formula & space group & case & functional & result \\
\hline
NbAu2 & P6/mmm & Li substituting for Au, 1 in 18 & PET-OMAD-S (machine-learned potential) & substitution energy -0.01 eV \\
Sc$_{5}$RuAl$_{4}$ & P4/mmm & (110) face, 7.0 Å thin film & DFT (PBEsol) & γ$_{surf}$ 1.65 J m-2 \\
dizirconium silicide & P$\bar{6}$2m & (10$\bar{1}$0) face, 19.0 Å thin film & HSEsol & DOS within ~0.2 eV of E$_{F}$ 0.541 states/eV per atom \\
Hf$_{2}$FeIn & P4/mmm & - & DFT (PBEsol) & atomic volume 18.0 Å^3/atom \\